Calculated properties

Task: estimate the r²SCAN result for CaGeSc (space group P4/nmm).
Answer: maximum on-site magnetic moment 0.47 Bohr magnetons, magnetisation μ0M 0.16 T, abs((N_↑ − N_↓)/(N_↑ + N_↓)) at EF 98 % and E(lowest non-FM order) − E(FM) 5 meV per magnetic atom

Task: estimate the r2SCAN+rVV10 result for In5Mg3Te12Tl (space group I-4).
Answer: mean atomic volume 35.3 Å^3/atom